Calculated properties

* Ru(ads) on Ru(0001) (I precoverage: 5.9 atoms per nm²), slab cell with a surface area of 1.02 nm²: rev-vdW-DF2 minimum Ru(ads)-Ru(surf) bond distance 2.33 Å